DFT results

formula, space group, system, method, result
KAgSeCl₆, "P312, trigonal", -, r²SCAN + SOC, r2SCAN gap with the coupling 1.97 eV
La₅RuSe₄, "I4/m, tetragonal", -, r²SCAN+rVV10, elastic constant (C11) 138 GPa; elastic constant (C12) 47.7 GPa; elastic constant (C13) 25.2 GPa; elastic constant (C33) 107 GPa; elastic constant (C44) 23.1 GPa; elastic constant (C66) 34.7 GPa
LaRhPtGe₂, "P4/nmm, tetragonal", -, r²SCAN, colour CIELAB (L*) 75; colour CIELAB (a*) 2; colour CIELAB (b*) 1; colour CIELAB (C*) 2
TaNb₂Ge₆, "C222, orthorhombic", -, r²SCAN, "electrons per atom (filled shells, Ge 4p) 2.6; band centre from the Fermi level (filled shells, Ge 4p) -4.13 eV"
InSn₂Bi, "I4/mmm, tetragonal", 119Sn Mössbauer spectrum, r²SCAN+rVV10, isomer shift against CaSnO3 or SnO2 (Sn) 2.50 mm/s; quadrupole splitting (Sn) -0.47 mm/s; field gradient Vzz (Sn) 5.40 ×10²¹ V/m²; field gradient's asymmetry (Sn) 0.54
La4BiSb3, I4/mmm, -, r²SCAN+rVV10, volume 35.2 Å³ per atom
Na₂Cr₂SiSe₆, "C2/m, monoclinic", -, r²SCAN, volume 22.1 Å³ per atom
Mg6Rh2Pd, P-3m1, -, r²SCAN, interband ε2 (3 eV) 11; interband ε2 (5 eV) 4.3
Li₃Sr₃Ni₄N₄, "Immm, orthorhombic", -, r²SCAN, net moment 0.00 μB per atom
Ba₄PdPtCl₂, "P2/m, monoclinic", -, r²SCAN+rVV10, permittivity at 633 nm (ε1) 5.1; permittivity at 633 nm (ε2) 3.9
Tl₂InP₂S₇, "C2/m, monoclinic", -, r²SCAN+rVV10, distance to the next valence band 0.03 eV
Rb₃LuF₆, "C2/m, monoclinic", -, r²SCAN, energy above hull 9 meV/atom; cohesive energy 4.72 eV/atom; density 4.41 g/cm³
PdSeS, "P2₁2₁2₁, orthorhombic", -, r²SCAN+rVV10, energy of formation -0.32 eV per atom
YSnGe2, P4/mmm, -, r²SCAN, field gradient Vzz (Y) -2.25 ×10²¹ V/m²; field gradient's asymmetry (Y) 0.00; field gradient Vzz (Sn) 10.6 ×10²¹ V/m²; field gradient's asymmetry (Sn) 0.00; field gradient Vzz (Ge) 13.5 ×10²¹ V/m²; field gradient's asymmetry (Ge) 0.32
MgMn₂O₄, "Cc, monoclinic", -, r²SCAN+U, mean Bader charge (Mg) 1.75 e; mean Bader charge (Mn) 1.79 e; mean Bader charge (O) -1.33 e
NiAu₄Zn₂, "I4/mmm, tetragonal", -, r²SCAN, reflectance (450 nm) 62 %; reflectance (550 nm) 71 %; reflectance (633 nm) 71 %; reflectance (650 nm) 71 %